B atom occupying an Ta site in amorphous Ta40W35Si25, mean over sites by PBEsol on r2SCAN geometries (remark: not checked against measurements; a learned potential made the glass; only 1 site gave a value; sites were chosen for an easy hop of the host's atom) -> jump barrier into an adjacent tantalum vacancy 0.72 eV
B atom occupying an Ta site in amorphous Ru37Ta37N26, mean over sites by r²SCAN (remark: not checked against measurements; a learned potential made the glass; only 1 site gave a value; sites were chosen for an easy hop of the host's atom) -> jump barrier into an adjacent tantalum vacancy 0.39 eV
K atom occupying an Ta site in amorphous TaC, mean over sites by PBEsol on r2SCAN geometries (remark: not checked against measurements; a learned potential made the glass; only 1 site gave a value; sites were chosen for an easy hop of the host's atom) -> jump barrier into an adjacent tantalum vacancy 0.33 eV